PBEsol predicts that SnLi8O6 [P63cm] has a lowest optical phonon at the zone centre (negative if imaginary) of 94.98 cm⁻¹, a mean electronic relative permittivity of 3.250, a long-wavelength refractive index (mean over directions) of 1.803 and a birefringence (extraordinary less ordinary index) of 0.014.
PET-OMAD-S (machine-learned potential) predicts that TiTaMo2 [P4/mmm] has a shear modulus (Hill average) of 32.36 GPa, a Young's modulus (Hill average) of 91.68 GPa, an elastic constant C11 of 258.2 GPa, an elastic constant C12 of 146.0 GPa, an elastic constant C13 of 146.5 GPa and an elastic constant C33 of 256.0 GPa.
PBEsol predicts that CrTi4NbN6 [P-3m1] (-0.5% uniaxial strain along [0001]) has a density of states within about 0.4 eV of the Fermi level of 0.435 states/eV per atom, a spin polarisation near the Fermi level of 3.27 %, a largest spin moment on one atom of 2.083 μB, an energy relative to the unstrained cell of 0.274 meV/atom and a uniaxial stress, positive in tension of -1.817 GPa.
PBEsol predicts that FeCsS2 [Immm] (under biaxial strain of +1.5% in the (001) plane) has a calculated smallest direct gap of 0.890 eV.
r2SCAN gives wurtzite CdTe a lowest optical phonon at the zone centre (negative if imaginary) of 28.44 cm⁻¹.
PBEsol predicts that rocksalt ZnTe has an elastic constant C44 of 17.69 GPa, a Poisson's ratio (Hill average) of 0.334, a longitudinal speed of sound in a polycrystal of 3.698 km/s, a transverse speed of sound in a polycrystal of 1.848 km/s and an elastic Debye temperature of 218.0 K. Measurements on ZnTe (F-43m) find a Poisson's ratio of 0.3 and a longitudinal speed of sound of 3.8 km/s (298 K). Measurements on ZnTe (zincblende, F-43m) find a Debye temperature of 223 K (from elastic constants, low-temperature limit).
mBJ predicts that Sn3Si3N8 [R3] has a calculated band gap of 2.4 eV.
PBEsol gives NbTaSi4 [F222] a volume of 14 Å³ per atom.